Calculated properties

DFT-r2SCAN gives an O atom (bonded to 2 Ga and 1 Zn; 2.43 Å from the defect) at interstitial H (charge -1; as H on metal; nearest metals In at 1.9 Å, In at 2.0 Å, Ga at 2.7 Å, Ga at 2.8 Å and Zn at 3.0 Å) in InGaZnO₄ quenched into the amorphous state at 3 K ps⁻¹ (remark: not checked against measurements; a learned potential made the glass; usually not the lowest form at this charge; without the cell's charged background, about 0.2 eV higher per unit of positive charge; with the core hole its sign may differ) an O 1s XPS binding energy shift (initial-state approximation) referenced to the mean of all O sites in the defect-free film of -0.21 eV and a ΔE_B(O 1s, initial state) with respect to the same site in the defect-free cell of -0.24 eV. DD-PBE0 on HSE06 geometries predicts that the carbon-boron pair (C_O–B_Si) in α-quartz silicon(IV) oxide [P3₂21, No. 154] (charge 0, spin 1/2, about C1 symmetry, nucleus: Si with 3 O at 1.62 to 1.63 Å and 1 C at 1.85 Å, 1.85 Å from the atom with the most spin) (remark: the isotropic part lacks core polarization) has a ²⁹Si Fermi contact term of 62.5 MHz and a ²⁹Si anisotropic HFCC A_aniso (A∥ = A_iso + 2A_aniso) of -3.30 MHz.